First-principles data

Compound, Space group, Theory, Remark, Result
CsCoVF₆, "P-1, triclinic", r²SCAN+U, -, me* (DOS) 28 mₑ; electron effective density of states (Nc) at 300 K 3.6e+21 per cm³; energy of the next same-spin conduction band above the lowest conduction band 1.19 eV; energy offset to the CBM of the other spin channel 0.00 eV; effective mass (holes) 27 mₑ; DOS effective mass m*_DOS (holes) 18 mₑ
CaTcIrSi₂, "I-4m2, tetragonal", r2SCAN meta-GGA, -, N(EF) 0.30 per eV per atom
Ti₄CAs₂, "Pbam, orthorhombic", r2SCAN meta-GGA, -, total magnetic moment per atom 0.12 μB per atom
BaPd₂In₂, "I4/mmm, tetragonal", r2SCAN meta-GGA, -, imaginary part of the dielectric constant due to interband transitions at 3 eV 6.9; imaginary part of the dielectric constant due to interband transitions at 5 eV 4.8
NiPdGaAl, "F-43m, cubic", r2SCAN meta-GGA, -, average Bader volume of Ni 14.5 Å3; average Bader volume of Pd 19.5 Å3; average Bader volume of Ga 12.3 Å3; average Bader volume of Al 6.4 Å3
KPaS2, R-3m, r²SCAN+rVV10, -, wavelength of the reflectance dip 480 nm; dip reflectivity R_dip 11 %
KSc(SeO₄)₂, "C2/m, monoclinic", HSE06 hybrid DFT, -, calculated min. direct gap 5.79 eV; calculated electronic band gap Eg with SOC included 5.79 eV
LaPd₂Al₉, "I4₁/amd, tetragonal", r2SCAN meta-GGA, "metallic, and in good metals electrons carry most of the heat", Pugh's ratio B/G 2.35; longitudinal acoustic velocity 5.77 km s⁻¹; transverse speed of sound 3.01 km s⁻¹; average elastic wave velocity vm 3.36 km s⁻¹; Debye characteristic temperature 388 K; minimum lattice thermal conductivity κ_min 0.99 W/(m·K)
Ba₂P₇Br, "P2₁/m, monoclinic", r²SCAN+rVV10, -, bulk modulus B0 35 GPa
ZnIn₄Ga₃, "C2/m, monoclinic", r2SCAN meta-GGA, -, volume per atom 22.1 Å3/atom
La₃CuSe₆, "P2₁/m, monoclinic", r²SCAN+rVV10, -, mean energy of the filled selenium 4p states measured from the valence band edge -2.46 eV
C₁₄H₈N₂O₂, "P2₁/c, monoclinic", r²SCAN+rVV10, -, calculated min. direct gap 2.84 eV